Computed values

1. cubic ZrRu (110)/trigonal Se (10-10) stack: r2SCAN+rVV10 (remark: this method failed a lab check: work of separation) work of separation 3.14 J/m²
2. In (101) bonded to SiC (11−20) (4H structure): r2SCAN+rVV10 with HSE06 band edges electron barrier 1.56 eV; vs experiment: In on SiC (6H): Schottky barrier for electrons = 0.84 eV (300 K, n-type, I-V)
3. CdTe (001)/ScGe interface: r2SCAN with HSE06 band edges (remark: this method failed its lab check) electron barrier -0.01 eV, hole barrier 1.25 eV
4. InAs/GaAs0.0625Sb0.9375 on InP(001): HSE06 + spin-orbit coupling electron barrier from the first layer into the second 1.011 eV, hole barrier from the first layer into the second -0.642 eV, calculated first layer's gap 0.319 eV, calculated second layer's gap 0.688 eV
5. InAlAs2 (001)/Ti3Cu4 interface: DFT-r2SCAN interface energy -0.27 J/m²
6. c-BN (110)/Sc3In interface: r2SCAN with HSE06 band edges (remark: this method failed its lab check) electron barrier 3.05 eV, hole barrier 2.73 eV
7. substitutional Al on the Ga site at the Pd(001)/GaAs(001) interface, 1.56×10¹⁴ per cm²: DFT-r2SCAN (remark: an idealized interface; this method failed its lab check on Si and Ge) energy relative to the main interface site (in place of Ga, in the interior of GaAs) 0.16 eV, energy relative to the main interface site (in place of Ga, in the seventh atomic layer of GaAs) 0.16 eV, energy relative to the main interface site (in place of Ga, in the third atomic layer of GaAs) 0.17 eV, energy relative to the main interface site (in place of Ga, in the first atomic layer of GaAs) 0.00 eV
8. tetragonal Mo3B2 (100)/cubic ScPd3 (100) stack: r2SCAN+rVV10 work of separation 4.11 J/m², shortest distance across 2.17 Å, contact potential -0.21 eV
9. a-SiO2/largely crystalline HfO2 with a layer of (Ge,Pm)Ox, Ge:Pm = 75:25: r2SCAN with HSE06's opening (remark: a learned potential made the glass; 4f levels left out) calculated slab gap 4.765 eV
10. cubic BaMoO3 (111)/quartz-type AlAsO4 (0001) stack: r2SCAN+rVV10 (remark: this method failed a lab check: work of separation) work of separation 2.45 J/m²
11. amorphous Al2O3 with a largely disordered AlPb overlayer, interfacial oxygen 4.5 nm⁻²: DFT-r2SCAN (remark: a learned potential made the glass; this method failed its lab check) effective work function 4.421 eV
12. bct In (110)/tetragonal ZrSiS (001) stack: r2SCAN+rVV10 work of separation 0.51 J/m², shortest distance across 2.84 Å, contact potential -0.77 eV
13. Pd (001) bonded to LiNbO3 (11−20) (lithium niobate structure): r2SCAN+rVV10 spacing 1.90 Å
14. amorphous B0.8Ti0.2O1.16N0.29/GaN insulator-semiconductor interface: dielectric-dependent PBE0 (remark: a learned potential made the glass) calculated insulator gap 5.921 eV
15. cubic HfW2 (100)/orthorhombic SrBi2Ta2O9 (100) stack: r2SCAN+rVV10 (remark: this method failed a lab check: work of separation) work of separation 4.91 J/m²
16. zinc-blende BN (100)/orthorhombic LaBO3 (101) stack: r2SCAN+rVV10 work of separation 1.65 J/m², shortest distance across 1.43 Å, interface dipole 1.72 eV